Calculated properties

[rSCAN] orthorhombic Au2Ta [Immm, #71]: density of states within about 0.2 eV of the Fermi level = 0.371 states/eV per atom, mean Fermi velocity = 5.030 10⁵ m/s